First-principles data

r2SCAN meta-GGA run on PdPtTi (space group Pnma), neutral point defect V_Pd, 24-site supercell finished: average nearest-neighbor outward relaxation at the defect site = -0.045 Å, maximum displacement of a host atom from its unrelaxed position = 0.119 Å
HSE06 hybrid DFT run on BaCo4P4Y(1 0 1) surface (space group P4/mmm), d_slab = 14.1 Å (remark: doubtful: it includes the strain energy of another functional's geometry) finished: specific surface energy = 1.14 J/m^2
r²SCAN+rVV10 run on AuCu2In4Ni5 (space group P3m1), point defect Ag_Cu (next to 3 Au, 5 In and 6 Ni), on 1 of 6 sublattice sites finished: DOS within ~0.4 eV of EF = 0.490 states/eV per atom
BEEF-vdW run on C2N3Ti5 (space group Immm) finished: DOS within ~0.4 eV of EF = 0.368 states/eV per atom
MACE-MPA-0 (machine-learned potential) run on MnTa3(1 1 0) surface (space group P4/mmm), d_slab = 8.8 Å finished: specific surface energy = 2.37 J/m^2
BEEF-vdW run on ordered PbS0.2Te0.8(0 1 0) surface (space group C2/m), d_slab = 4.5 Å finished: E_vac − E_CBM = 3.71 eV
MACE-MPA-0 (machine-learned potential) run on Ca2V2O7 (calcium pyrovanadate) (space group C2/m) finished: Hill-averaged shear modulus GH = 28.66 GPa, Young's modulus (Voigt–Reuss–Hill average) = 75.89 GPa, νH = 0.324, polycrystalline longitudinal elastic wave velocity vl = 6.191 km/s, shear sound speed (polycrystalline) = 3.160 km/s, Debye temperature from elastic constants = 423.1 K
r2SCAN meta-GGA run on AuCo2V2 (space group P4/mbm), neutral point defect Co_Au, 30-site supercell (remark: doubtful) finished: average nearest-neighbor outward relaxation at the defect site = -0.056 Å, maximum displacement of a host atom from its unrelaxed position = 0.096 Å
HSE12 run on Cu4InMn(10-10) surface (space group P63mc), d_slab = 8.4 Å finished: DOS within ~0.2 eV of EF = 0.304 states/eV per atom, spin polarization around the Fermi energy = -3.59 %
r²SCAN+rVV10 run on Co5Ni4 (space group I4/mmm) finished: total spin moment ms of the cell = 36.07 Bohr magnetons, maximum site-projected spin moment = 1.970 Bohr magnetons
r²SCAN+SOC run on GaHfV (space group Imma), point defect W_V, on 1 of 12 sublattice sites finished: DOS within ~0.4 eV of EF = 0.855 states/eV per atom
SevenNet-l3i5 (machine-learned potential) run on AuGa2Pd2 (space group P4/mbm), point defect Cu_Au, on 1 of 6 sublattice sites finished: substitutional energy = 0.27 eV
evGW0@PBEsol run on O8Pb5Sr3 (space group Cm) finished: calculated Eg = 2.37 eV
DFT-LDA run on La5OSi3 (space group P63/mcm), point defect Cl_O, on 1 of 4 sublattice sites (remark: doubtful: it includes the strain energy of another functional's geometry) finished: substitutional energy = 2.68 eV
HSEsol run on GaTiZn(11-20) surface (space group P-6m2), d_slab = 8.4 Å finished: work function Φ = 4.70 eV
GGA-PBEsol run on Ir6MnNb4Ru (space group C2/m) (remark: doubtful: it relaxed to a cell whose proportions differ from the given one's by over 8%) finished: magnetization M = 0.08 μB/atom
GGA-PBEsol run on Mo6TaW5 (space group Immm), neutral point defect W_Mo (next to 2 Ta and 6 W), 24-atom supercell, referenced to the pure elements finished: E_f = 0.07 eV
GGA-PBEsol run on Cl3HgIIn2Pb (space group Cm) finished: hole effective mass (harmonic mean over directions) = 0.472 m_0, mixing energy relative to HgIn2PbCl4 and HgIn2PbI4 in the C2/m structure = 4.904 meV/atom
vdW-DF3-opt2 run on A15 IrTi3 (space group Pm-3n) finished: DOS within ~0.4 eV of EF = 1.360 states/eV per atom
PET-OMat-S (machine-learned potential) run on FeIn2S4 (iron indium sulfide) (space group I-42m) finished: heat of formation = -0.47 eV per atom
HSEsol run on CuPtSb (space group F-43m) finished: calculated Eg = 0.00 eV
SevenNet-0 (machine-learned potential) run on AlAs6Ga2In3 (space group Pmm2), neutral point defect Al_Ga, 24-atom supercell, referenced to the pure elements finished: E_f = -0.36 eV
MACE-MPA-0+D3(BJ) (machine-learned potential) run on CuKMgS2 (space group P2/c), neutral point defect V_Cu, 40-atom supercell, referenced to the pure elements finished: E_f = 0.24 eV
DFT-LDA run on Cu4AlGa2BS8 (space group C2) (remark: doubtful: it includes the strain energy of another functional's geometry) finished: heat of formation = -0.67 eV per atom
BEEF-vdW run on C3Hf6N2O (space group P-1), neutral point defect V_N, 36-atom supercell, referenced to the pure elements (remark: doubtful: it includes the strain energy of another functional's geometry) finished: E_f = 3.17 eV
HSEsol run on VCdI4, neutral V-on-I antisite (next to 1 Cd and 2 V) in a sheet, 36-atom cell finished: calculated largest gap near EF = 1.642 eV, calculated highest occupied to lowest unoccupied eigenvalue gap = 1.642 eV, total spin moment ms of the cell = 20 Bohr magnetons, maximum site-projected spin moment = 2.824 Bohr magnetons
r2SCAN meta-GGA run on In2NTi2 (space group R-3m), neutral point defect In_Ti, 35-site supercell finished: DOS within ~0.4 eV of EF = 0.429 states/eV per atom
PET-MAD-S 1.6 (machine-learned potential) run on BGa2Mg3Ru3 (space group P31m), point defect Hg_Ga, on 1 of 6 sublattice sites finished: substitutional energy = 1.05 eV
GGA-PBEsol run on Cu2HgSiS4 (space group Pmn21), Ca substituting for Cu, 1 in 8 finished: substitutional energy = -1.74 eV
MS1 run on Al3O6Y, (100)-oriented film, roughly 10 angstroms thick, using the ordered phase's crystallographic axes, outermost aluminum atoms replaced by lutetium finished: E_vac − E_CBM = 1.23 eV
PET-OMat-S (machine-learned potential) run on Ni2Ti3Zr2 (space group C2/m) finished: heat of formation = -0.22 eV per atom
BEEF-vdW run on In3N6Sc2Y (space group P4/mmm), neutral point defect V_In (site 1 of 2), 48-site supercell (remark: doubtful: the moment doesn't fit the electron count, so bands are partly filled on this k-mesh) finished: calculated largest gap near EF = 0.351 eV, calculated highest occupied to lowest unoccupied eigenvalue gap = 0.000 eV